First-principles data

* Be5Hg3S7Se [P3m1]: CAM-B3LYP computed Eg (direct) 4.089 eV
* O [C2/m], at 6 GPa: RS-DDH computed Eg (direct) 1.923 eV
* GaAlIn2Se6 [R3m], uniaxial [11-20] strain of -1.5%: MS1 computed Eg (direct) 0.924 eV
* SrCu2GeS4 [I-42m], on the lattice of CaCu2GeS4: RS-DDH computed Eg (direct) 2.634 eV, median ħω of optical transitions 6.541 eV
* TaNbI6Br2 [C2], +1.5% uniaxial strain along [010]: HSE06+D3 computed Eg (direct) 1.136 eV, strain energy 1.515 meV/atom, applied uniaxial stress (σ > 0 for tension) 0.932 GPa
* In3Al3As2Sb4 [P3m1], on the lattice of Ga3Al3As2Sb4: r2SCAN computed Eg (direct) 0.188 eV
* ScCsH2P2O8 [P21/c], uniaxial [100] strain of +3%: r2SCAN+D3(BJ) computed Eg (direct) 5.558 eV
* Pb4Sn3Te7 [R3m], -2.4% biaxial strain in the (0001) plane: HSE06 computed Eg (direct) 0.575 eV